We ran r²SCAN on tetragonal O8 Pb5 Sn3 [I4mm] (remark: doubtful) and found that its onset of strong absorption (10 per μm) is 3.010 eV.
When cubic O6 Pt1 Sr2 Ti1 [Fm3̄m] is calculated with r²SCAN, the onset of strong absorption (10 per μm) is 2.803 eV, the refractive index at 589 nm is 2.801, the extinction coefficient at 589 nm is 0.063, the refractive index at 193 nm is 1.716 and the extinction coefficient at 193 nm is 1.337.
We ran r²SCAN on chalcopyrite CdSiAs₂ and found that its onset of strong absorption (10 per μm) is 2.120 eV, its reflectance at 589 nm is 40.57 %, its refractive index at 589 nm is 4.467, its extinction coefficient at 589 nm is 0.424, its refractive index at 193 nm is 1.429 and its extinction coefficient at 193 nm is 2.413.
When monoclinic As2 S3 [P2₁/m] (at the lattice parameters of Sb₂S₃) is calculated with SOGGA11 (remark: doubtful), the onset of strong absorption (10 per μm) is 1.049 eV.
We ran DSH on orthorhombic F8 Ta1 Tl1 [Amm2] and found that its onset of strong absorption (10 per μm) is 7.659 eV, its reflectance at 589 nm is 4.378 %, its refractive index at 589 nm is 1.529, its extinction coefficient at 589 nm is 0.000, its refractive index at 193 nm is 1.678 and its extinction coefficient at 193 nm is 0.000.
When triclinic Cd1 Mg2 O4 Zn1 [P1̄] is calculated with r²SCAN, the onset of strong absorption (10 per μm) is 3.751 eV, the reflectance at 589 nm is 11.64 %, the refractive index at 589 nm is 2.035, the extinction coefficient at 589 nm is 0.000, the refractive index at 193 nm is 2.047 and the extinction coefficient at 193 nm is 0.704.
When Sr2SeI2 [P-3m1] (on the lattice of Sr2TeI2) is calculated with rev-vdW-DF2, the onset of strong absorption (10 per μm) is 3.555 eV, the reflectance at 589 nm is 14.59 %, the refractive index at 589 nm is 2.236, the extinction coefficient at 589 nm is 0.000, the refractive index at 193 nm is 1.991 and the extinction coefficient at 193 nm is 1.608.
We ran PBEsol0 on tetragonal Be4 Cd1 Te5 [I4̄m2] and found that its onset of strong absorption (10 per μm) is 4.025 eV, its reflectance at 589 nm is 20.16 %, its refractive index at 589 nm is 2.630, its extinction coefficient at 589 nm is 0.000, its refractive index at 193 nm is 3.353 and its extinction coefficient at 193 nm is 2.793.
When cubic Cu3 Li1 Te4 Zr1 [P4̄3m] (strained +1.2% in shear between [001] and [110]) is calculated with HSE03, the onset of strong absorption (10 per μm) is 2.665 eV, the reflectance at 589 nm is 27.63 %, the refractive index at 589 nm is 3.216, the extinction coefficient at 589 nm is 0.000, the refractive index at 193 nm is 1.831 and the extinction coefficient at 193 nm is 1.352.
We ran r²SCAN on monoclinic Al1 As2 In2 P1 [Pm] (at the lattice parameters of In₂GaPAs₂) and found that its onset of strong absorption (10 per μm) is 2.319 eV, its reflectance at 589 nm is 33.07 %, its refractive index at 589 nm is 3.682, its extinction coefficient at 589 nm is 0.292, its refractive index at 193 nm is 1.369 and its extinction coefficient at 193 nm is 2.634.
When orthorhombic K2 O1 [Pnma] is calculated with DD-PBE0, the onset of strong absorption (10 per μm) is 5.609 eV, the reflectance at 589 nm is 6.370 %, the refractive index at 589 nm is 1.675, the extinction coefficient at 589 nm is 0.000, the refractive index at 193 nm is 2.075 and the extinction coefficient at 193 nm is 0.286.
We ran DD-r2SCANH on cubic Ag1 Bi1 F6 Rb2 [Fm3̄m] and found that its onset of strong absorption (10 per μm) is 6.866 eV, its reflectance at 589 nm is 4.140 %, its refractive index at 589 nm is 1.511, its extinction coefficient at 589 nm is 0.000, its refractive index at 193 nm is 1.780 and its extinction coefficient at 193 nm is 0.000.
When trigonal Hf2 S4 Se2 Sn1 [P3m1] (+0.75% biaxial strain parallel to (0001)) is calculated with r2SCAN+D3(BJ), the onset of strong absorption (10 per μm) is 2.179 eV, the reflectance at 589 nm is 33.08 %, the refractive index at 589 nm is 3.671, the extinction coefficient at 589 nm is 0.352, the refractive index at 193 nm is 2.514 and the extinction coefficient at 193 nm is 1.884.
We ran r²SCAN on CaAg2S2 [P-3m1] (at 10 GPa) and found that its onset of strong absorption (10 per μm) is 3.430 eV, its reflectance at 589 nm is 22.82 %, its refractive index at 589 nm is 2.812, its extinction coefficient at 589 nm is 0.208, its refractive index at 193 nm is 2.059 and its extinction coefficient at 193 nm is 1.649.
We ran LAK on cubic perovskite SrTiO₃ (strained +4.5% in shear between [001] and [110]) and found that its onset of strong absorption (10 per μm) is 3.193 eV, its reflectance at 589 nm is 17.99 %, its refractive index at 589 nm is 2.473, its extinction coefficient at 589 nm is 0.000, its refractive index at 193 nm is 1.642 and its extinction coefficient at 193 nm is 0.751. In experiments on unstrained SrTiO3 (cubic perovskite, Pm-3m), the refractive index is 2.38 (at 633 nm, 298 K).
We ran MVS on coesite (SiO₂) and found that its onset of strong absorption (10 per μm) is 8.879 eV, its reflectance at 589 nm is 4.745 %, its refractive index at 589 nm is 1.557, its extinction coefficient at 589 nm is 0.000, its refractive index at 193 nm is 1.673 and its extinction coefficient at 193 nm is 0.000. In experiments on SiO2 (C2/c), the refractive index is 1.52 (moganite, at 589 nm, mean index).
When monoclinic O2 S1 Se1 Te2 [Pm] (+2% biaxial strain parallel to (001)) is calculated with HSE06+D3, the onset of strong absorption (10 per μm) is 3.131 eV, the reflectance at 589 nm is 25.46 %, the refractive index at 589 nm is 3.037, the extinction coefficient at 589 nm is 0.001, the refractive index at 193 nm is 1.510 and the extinction coefficient at 193 nm is 1.917.
When monoclinic Ge1 I2 Se1 Sr4 [P2/m] is calculated with WC, the onset of strong absorption (10 per μm) is 1.301 eV, the reflectance at 589 nm is 29.18 %, the refractive index at 589 nm is 2.784, the extinction coefficient at 589 nm is 1.186, the refractive index at 193 nm is 1.759 and the extinction coefficient at 193 nm is 1.591.
We ran GGA-PBEsol on chalcopyrite MgGeP₂ (+3% biaxial strain parallel to (001)) and found that its onset of strong absorption (10 per μm) is 2.066 eV, its reflectance at 589 nm is 40.72 %, its refractive index at 589 nm is 4.441, its extinction coefficient at 589 nm is 0.600, its refractive index at 193 nm is 1.371 and its extinction coefficient at 193 nm is 2.539.
When orthorhombic Pb2 S3 Se1 [Pmc2₁] is calculated with HSEsol, the onset of strong absorption (10 per μm) is 1.652 eV, the reflectance at 589 nm is 34.88 %, the refractive index at 589 nm is 3.716, the extinction coefficient at 589 nm is 0.764, the refractive index at 193 nm is 1.428 and the extinction coefficient at 193 nm is 2.085.
When tetragonal Cu1 In1 O3 S1 Sr2 [P4/nmm] is calculated with r²SCAN, the onset of strong absorption (10 per μm) is 3.170 eV, the reflectance at 589 nm is 16.41 %, the refractive index at 589 nm is 2.355, the extinction coefficient at 589 nm is 0.111, the refractive index at 193 nm is 2.388 and the extinction coefficient at 193 nm is 0.952.
When monoclinic Al8 As4 Ga1 In1 P6 [Pm] is calculated with HSE, the onset of strong absorption (10 per μm) is 3.644 eV, the reflectance at 589 nm is 25.08 %, the refractive index at 589 nm is 3.007, the extinction coefficient at 589 nm is 0.000, the refractive index at 193 nm is 1.968 and the extinction coefficient at 193 nm is 3.129.
We ran GGA-PBEsol on monoclinic Mo1 O6 Pb3 [C2/m] and found that its onset of strong absorption (10 per μm) is 1.930 eV, its reflectance at 589 nm is 36.43 %, its refractive index at 589 nm is 3.858, its extinction coefficient at 589 nm is 0.822, its refractive index at 193 nm is 1.998 and its extinction coefficient at 193 nm is 1.455.
We ran HSE on Ba3V2O8 [R-3m] and found that its onset of strong absorption (10 per μm) is 5.521 eV, its reflectance at 589 nm is 10.98 %, its refractive index at 589 nm is 1.991, its extinction coefficient at 589 nm is 0.000, its refractive index at 193 nm is 2.102 and its extinction coefficient at 193 nm is 0.502.
When orthorhombic Lu1 N4 O2 Ta2 Y1 [Fmm2] (at the lattice parameters of LaLuTa₂N₄O₂) is calculated with LC-ωPBE, the onset of strong absorption (10 per μm) is 6.900 eV, the reflectance at 589 nm is 15.49 %, the refractive index at 589 nm is 2.298, the extinction coefficient at 589 nm is 0.000, the refractive index at 193 nm is 2.852 and the extinction coefficient at 193 nm is 0.000.
When trigonal C4 Hf1 Si2 Zr1 [P3m1] (ε_biax = +4.5% in the (0001) plane, all other strains zero) is calculated with ωB97X, the onset of strong absorption (10 per μm) is 6.258 eV, the reflectance at 589 nm is 18.05 %, the refractive index at 589 nm is 2.478, the extinction coefficient at 589 nm is 0.000, the refractive index at 193 nm is 4.071 and the extinction coefficient at 193 nm is 0.783.
We ran r²SCAN on SrBi2O6 [P-31m] (+3% uniaxial strain along [11-20]) and found that its onset of strong absorption (10 per μm) is 2.713 eV, its reflectance at 589 nm is 16.71 %, its refractive index at 589 nm is 2.376, its refractive index at 193 nm is 2.153 and its extinction coefficient at 193 nm is 0.685.
When monoclinic Au1 Cl3 [P2₁/c] (strained +1.5% in shear between [001] and [010]) is calculated with r2SCAN+D3(BJ), the onset of strong absorption (10 per μm) is 1.879 eV, the reflectance at 589 nm is 28.12 %, the refractive index at 589 nm is 2.852, the extinction coefficient at 589 nm is 1.017, the refractive index at 193 nm is 1.752 and the extinction coefficient at 193 nm is 0.487.
We ran r²SCAN on monoclinic Ag2 Cd1 S2 Se2 Si1 [C2] (+0.8% biaxial strain parallel to (001)) and found that its onset of strong absorption (10 per μm) is 2.783 eV, its reflectance at 589 nm is 22.72 %, its refractive index at 589 nm is 2.809, its extinction coefficient at 589 nm is 0.174, its refractive index at 193 nm is 2.216 and its extinction coefficient at 193 nm is 1.520.
When Pb3CdSe4 [Amm2] is calculated with r2SCAN+rVV10, the onset of strong absorption (10 per μm) is 1.734 eV, the reflectance at 589 nm is 46.94 %, the refractive index at 589 nm is 4.848, the refractive index at 193 nm is 1.038 and the extinction coefficient at 193 nm is 1.720.
When monoclinic O8 Pd2 Pt1 Zn2 [C2/m] is calculated with r²SCAN, the onset of strong absorption (10 per μm) is 1.951 eV, the reflectance at 589 nm is 31.62 %, the refractive index at 589 nm is 3.430, the extinction coefficient at 589 nm is 0.664 and the refractive index at 193 nm is 1.070.
When rhombohedral La2 Mg1 O6 Zr1 [R3̄] (+1% biaxial strain parallel to (0001)) is calculated with GGA-PBEsol, the onset of strong absorption (10 per μm) is 4.623 eV, the reflectance at 589 nm is 15.83 %, the refractive index at 589 nm is 2.321, the extinction coefficient at 589 nm is 0.000, the refractive index at 193 nm is 2.502 and the extinction coefficient at 193 nm is 1.060.